Simulation summary

Calculations on the (010) surface of MoNaN2 (space group Pbca) with DFT-r2SCAN yield an E_vac − EF of 3.31 eV.
Calculations on PtGe4 (space group Ccce) with DFT-r2SCAN yield a modulus of rigidity of 58 GPa and an E of 145 GPa.